amorphous multicomponent oxide with In, Ga and Zn cations in a mole ratio of 2:2:1, O atom (neighbours Ga at 1.83 Å (which has 4 O), Ga at 1.84 Å (4 O), In at 2.27 Å (6 O)), defect-free, melt-quenched sample 8, broadened by 1 eV, energy scale aligned to the experimental peak of ZnO; r2SCAN with a full core hole (remark: such values missed their lab check; a learned potential made the glass); O K-edge onset energy (σ = 0.25 Mb) 532.07 eV; E_centroid (O K-edge XAS, 528–548 eV) 538.80 eV; position of the 1st of 4 absorption peaks at the O K edge 534.0 eV; O K-edge absorption peak energy (2nd of 4 peaks) 536.2 eV; hν at O K-edge XAS peak 3 of 4 538.6 eV; O K-edge XAS peak position (4th of 4 peaks) 544.1 eV
amorphous multicomponent oxide with In, Ga and Zn cations in a mole ratio of 3:2:1, O atom (neighbours Ga at 1.82 Å (which has 4 O), In at 2.15 Å (6 O), In at 2.36 Å (6 O)), defect-free, melt-quenched sample 7, broadened by 1 eV, energy scale aligned to the experimental peak of ZnO; LAK with a full core hole on r2SCAN geometries (remark: such values missed their lab check; a learned potential made the glass); O K-edge onset energy (σ = 0.25 Mb) 531.46 eV; E_centroid (O K-edge XAS, 528–548 eV) 538.08 eV; position of the 1st of 3 absorption peaks at the O K edge 532.7 eV; O K-edge absorption peak energy (2nd of 3 peaks) 536.9 eV; hν at O K-edge XAS peak 3 of 3 539.8 eV
amorphous indium-zinc oxide (2:1 In:Zn), O atom (neighbours In at 2.04 Å (which has 5 O), In at 2.10 Å (5 O), In at 2.10 Å (5 O); 3.03 Å from the defect) at an O vacancy (charge +2; the missing O was bonded to 4 In and 1 Zn; nearest metals Zn at 2.3 Å, In at 2.4 Å, In at 2.4 Å, In at 2.5 Å and In at 2.8 Å), broadening = 1 eV, energy calibrated to expt. ZnO peak; r2SCAN with half a core hole (remark: such values missed their lab check; a learned potential made the glass; includes a lasting rearrangement of the glass); O K-edge onset energy (σ = 0.25 Mb) 530.86 eV; E_centroid (O K-edge XAS, 528–548 eV) 538.58 eV; position of the 1st of 3 absorption peaks at the O K edge 532.9 eV; O K-edge absorption peak energy (2nd of 3 peaks) 537.3 eV; hν at O K-edge XAS peak 3 of 3 541.0 eV
amorphous gallium-zinc oxide (1:5 Ga:Zn), O atom (neighbours Zn at 1.95 Å (which has 4 O), Zn at 2.00 Å (4 O), Zn at 2.01 Å (4 O), Zn at 2.02 Å (4 O)), defect-free, melt-quenched sample 3, broadened by 1 eV, energy scale aligned to the experimental peak of ZnO; r2SCAN with a full core hole (remark: such values missed their lab check; a learned potential made the glass); O K-edge onset energy (σ = 0.25 Mb) 532.09 eV; E_centroid (O K-edge XAS, 528–548 eV) 538.73 eV; position of the 1st of 4 absorption peaks at the O K edge 534.7 eV; O K-edge absorption peak energy (2nd of 4 peaks) 537.0 eV; hν at O K-edge XAS peak 3 of 4 543.0 eV; O K-edge XAS peak position (4th of 4 peaks) 544.7 eV
amorphous indium-zinc oxide (1:5 In:Zn), O atom (neighbours Zn at 1.91 Å (which has 3 O), Zn at 1.93 Å (4 O), Zn at 2.02 Å (4 O), Zn at 2.03 Å (4 O)), defect-free, melt-quenched sample 4, broadened by 1 eV, energy scale aligned to the experimental peak of ZnO; r2SCAN with half a core hole (remark: such values missed their lab check; a learned potential made the glass); O K-edge onset energy (σ = 0.25 Mb) 531.77 eV; E_centroid (O K-edge XAS, 528–548 eV) 539.02 eV; position of the 1st of 2 absorption peaks at the O K edge 534.6 eV; O K-edge absorption peak energy (2nd of 2 peaks) 538.3 eV
amorphous indium-zinc oxide (5:1 In:Zn), O atom (neighbours In at 2.06 Å (which has 5 O), Zn at 2.10 Å (4 O), Zn at 2.15 Å (5 O), In at 2.29 Å (5 O); 2.8 Å from the defect) at an O vacancy (charge +2; the missing O was bonded to 2 In and 1 Zn; nearest metals Zn at 2.3 Å, In at 2.5 Å, In at 2.9 Å, Zn at 3.2 Å and In at 3.2 Å), broadening = 1 eV, energy calibrated to expt. ZnO peak; r2SCAN with a full core hole (remark: such values missed their lab check; a learned potential made the glass); O K-edge onset energy (σ = 0.25 Mb) 531.19 eV; E_centroid (O K-edge XAS, 528–548 eV) 538.30 eV; position of the 1st of 3 absorption peaks at the O K edge 533.1 eV; O K-edge absorption peak energy (2nd of 3 peaks) 540.2 eV; hν at O K-edge XAS peak 3 of 3 545.5 eV
amorphous indium-gallium oxide (1:2 In:Ga), O atom (neighbours Ga at 1.83 Å (which has 4 O), In at 2.07 Å (4 O), In at 2.13 Å (6 O)), defect-free, melt-quenched sample 1, broadened by 1 eV, energy scale aligned to the experimental peak of ZnO; r2SCAN with a full core hole (remark: such values missed their lab check; a learned potential made the glass); O K-edge onset energy (σ = 0.25 Mb) 532.20 eV; E_centroid (O K-edge XAS, 528–548 eV) 538.30 eV; position of the 1st of 2 absorption peaks at the O K edge 533.7 eV; O K-edge absorption peak energy (2nd of 2 peaks) 536.8 eV
amorphous gallium-zinc oxide (2:1 Ga:Zn), O atom (neighbours Ga at 1.84 Å (which has 4 O), Ga at 1.88 Å (3 O), Zn at 1.94 Å (4 O); 2.94 Å from the defect) at an O vacancy (charge 0; the missing O was bonded to 3 Ga; nearest metals Ga at 1.4 Å, Ga at 1.9 Å, Ga at 2.7 Å, Zn at 3.2 Å and Ga at 3.5 Å), broadening = 1 eV, energy calibrated to expt. ZnO peak; r2SCAN with half a core hole (remark: such values missed their lab check; a learned potential made the glass); O K-edge onset energy (σ = 0.25 Mb) 532.45 eV; E_centroid (O K-edge XAS, 528–548 eV) 539.34 eV; position of the 1st of 3 absorption peaks at the O K edge 534.4 eV; O K-edge absorption peak energy (2nd of 3 peaks) 537.8 eV; hν at O K-edge XAS peak 3 of 3 539.4 eV
amorphous multicomponent oxide with In, Ga and Zn cations in a mole ratio of 2:3:1, O atom (neighbours Ga at 1.88 Å (which has 5 O), Zn at 1.90 Å (4 O), In at 2.27 Å (5 O), Zn at 2.28 Å (5 O)), defect-free, melt-quenched sample 1, broadened by 1 eV, energy scale aligned to the experimental peak of ZnO; r2SCAN with a full core hole (remark: such values missed their lab check; a learned potential made the glass); O K-edge onset energy (σ = 0.25 Mb) 531.81 eV; E_centroid (O K-edge XAS, 528–548 eV) 538.53 eV; position of the 1st of 3 absorption peaks at the O K edge 534.9 eV; O K-edge absorption peak energy (2nd of 3 peaks) 537.3 eV; hν at O K-edge XAS peak 3 of 3 540.3 eV
amorphous InGaZnO4 of low density (5.53 g/cm³), O atom (neighbours Zn at 1.89 Å (which has 4 O), Zn at 1.94 Å (4 O), In at 2.19 Å (6 O), In at 2.21 Å (5 O)), defect-free, quenched sample 5, 1 eV broadening, energy scale calibrated to ZnO's measured peak; LAK with a full core hole on r2SCAN geometries (remark: such values missed their lab check; a learned potential made the glass); O K-edge onset energy (σ = 0.25 Mb) 531.59 eV; E_centroid (O K-edge XAS, 528–548 eV) 538.60 eV; position of the 1st of 3 absorption peaks at the O K edge 534.8 eV; O K-edge absorption peak energy (2nd of 3 peaks) 537.2 eV; hν at O K-edge XAS peak 3 of 3 541.2 eV
amorphous indium-gallium oxide (3:1 In:Ga), O atom (of those within 4 Å) whose 1s level changes most at an O vacancy (charge +2); LAK with a full core hole on r2SCAN geometries (remark: such values missed their lab check; a learned potential made the glass; some sites aren't minima in HSE06; some sites include a lasting rearrangement of the glass); arithmetic mean of the oxygen K-edge onsets of the 6 sites whose bonding environment is 3 In (defined at 0.25 Mb, 1 eV spectral broadening, energy axis calibrated with the measured ZnO peak) 530.96 eV; average O K-edge XAS onset for the 6 atoms with 3 In and 1 Ga nearest neighbors (σ_abs = 0.25 Mb, 1 eV broadening, calibrated against the measured peak of ZnO) 531.83 eV; arithmetic mean of the oxygen K-edge onsets of the 8 sites whose bonding environment is 4 In (defined at 0.25 Mb, 1 eV spectral broadening, energy axis calibrated with the measured ZnO peak) 531.33 eV; center of gravity of the O K-edge absorption from 528 to 548 eV (mean of 35 sites, 1 eV broadening, energy scale calibrated to the measured ZnO peak) 538.29 eV; lowest O K-edge XAS centroid among 35 sites (528–548 eV window, 1 eV broadening, aligned to the experimental peak of ZnO) 537.69 eV; max E_centroid across 35 sites for O K-edge XAS (528–548 eV, 1 eV broadening, calibrated on the measured ZnO peak) 539.02 eV
amorphous In-Ga-Zn oxide (In:Ga:Zn = 1:4:1), O atom (neighbours Ga at 1.84 Å (which has 4 O), Ga at 1.88 Å (5 O), Ga at 1.93 Å (5 O)), defect-free, quenched sample 8, 1 eV broadening, energy scale calibrated to ZnO's measured peak; r2SCAN with a full core hole (remark: such values missed their lab check; a learned potential made the glass); O K-edge onset energy (σ = 0.25 Mb) 533.11 eV; E_centroid (O K-edge XAS, 528–548 eV) 539.09 eV; position of the 1st of 2 absorption peaks at the O K edge 535.4 eV; O K-edge absorption peak energy (2nd of 2 peaks) 539.0 eV